Simulation summary

* Y3ScAl4O12 in Pm: DFT (r2SCAN) bulk modulus 215 GPa
* Ag2MnSnS4 in I-4: DFT (PBEsol) bulk modulus 63 GPa
* Cd3SSeTe in Imm2: MACE-MPA-0 (machine-learned potential) bulk modulus 41 GPa
* CuSn4 in P3121: PET-OMat-S (machine-learned potential) bulk modulus 46 GPa